We ran BEEF-vdW on rescaled rev-vdW-DF2 geometries on Sb in place of one Ni atom 0.7 Å below the Ni-terminated δ-Ni2Si(100) surface (axes b < a < c, Sb relaxes off the site) (remark: the same calculation in rev-vdW-DF2 missed its lab check on pure metals; reference state: a host atom moved far off its site; reference state: metastable, as a structure with a displaced host atom lies lower) and found that its E_seg (vs. equivalent site 3.8 Å deep, negative when this site is preferred) is -3.13 eV.
We ran r2SCAN+rVV10//rev-vdW-DF2 on the surface reaction RuO(chd)(ads) → RuO(ads) + chd(ads) on Ru(10-15) (chd: 1,3-cyclohexadiene) (remark: the same calculation in rev-vdW-DF2 missed its lab check) and found that its reaction barrier measured from the adsorbed reactant is 0.60 eV.
We ran HSE06-D3(BJ)//r2SCAN+rVV10 with a ωB97M-V cluster correction on the etch step (*O)2SiF2 + COF2(g) → (*O)SiF3 + *OCOF (COF2 breaking the Si-O back bond) on α-quartz SiO2(0001) with 9.7 geminal silanols per nm² (1.44 nm² cell) (remark: r2SCAN+rVV10 missed its lab check on barriers) and found that its activation barrier relative to the adsorbed reactants is 2.75 eV, its barrier height relative to the separated reactants is 2.39 eV, its reverse activation barrier is 1.64 eV and its overall forward barrier (maximum energy rise between any two states in reaction order) is 2.75 eV.
We ran B2GP-PLYP-D3(BJ)//ωB97X-D3(BJ) on gas-phase C3F6 fragmenting into CF2CFCF2 and atomic fluorine (parent molecule: hexafluoropropene) (remark: not checked against measurements) and found that its bond dissociation energy D_0 is 5.00 eV.
When SiClN(C(CH3)(NCH3))(CH3) adsorbed on Sc/Si-terminated ScSi(010) (axes c < a < b) is calculated with rev-vdW-DF2 (remark: the program warned about an electronic state; some starts fell apart, so it may be short-lived), the shortest N–Sc bond length between adsorbate and surface is 1.99 Å, the shortest C–Sc bond length between adsorbate and surface is 2.38 Å, the shortest Si(adsorbate)–Si(surface) bond length is 2.42 Å, the shortest Si–Sc bond length between adsorbate and surface is 2.59 Å, the shortest Cl–Sc bond length between adsorbate and surface is 2.51 Å and the max. C-N bond length (adsorbate) is 1.50 Å.
When an O atom (bonded to 2 Si at 1.61 Å with an angle of 131°; 2.9 Å into the amorphous SiO2 from the SiO2/HfO2 interface nearest the channel's lower face) in a stack of HfO2/SiO2 on Si(001) (model 2) is calculated with HSE06 ΔSCF (remark: atoms' shifts narrowly missed their lab check; one small model of the interface), the shift in oxygen 1s binding energy from the average for atoms inside the amorphous SiO2 layer atop the channel is -0.62 eV.
When the reaction GaCl3(g) → GaCl2* + Cl* (dissociative adsorption) at two bonded surface atoms (bare Si and bare Si) on otherwise H-covered Si(110) (1.25 nm² cell) is calculated with r2SCAN+rVV10, the ΔZPE of reaction (separated reactants → product) is 0.05 eV.
When the (001)-oriented ZrSi2–O–ZrSi2 sandwich with C49-structure leads and 2.4 interlayer atoms per nm² (bottom-up layer sequence, 0° between close-packed rows) is calculated with RPBE (remark: the same calculation in r2SCAN missed its lab check; an idealized interface), the W_sep (weakest cleavage plane) is 1.85 J m-2.